First-principles data

HSE06 ΔSCF gives an added S atom (bonded to 1 Si at 2.03 Å; 1.8 Å into the amorphous SiO2 from the Si0.75Ge0.25/SiO2 interface at the channel's lower face) at a Si dangling bond (backed by two Ge and one O) with added S (charge -1; 0.9 Å into the amorphous SiO2 from the Si0.75Ge0.25/SiO2 interface at the channel's lower face) in a stack of HfO2 with an interfacial layer of SiO2 on Si0.75Ge0.25(001) strained to match silicon (remark: atoms' shifts narrowly missed their lab check; one small model of the interface; the alloy is an ordered stand-in) a S 2p3/2 BE referenced to the Si0.75Ge0.25 VBM (calibrated to a single experimental peak) of 159.69 eV.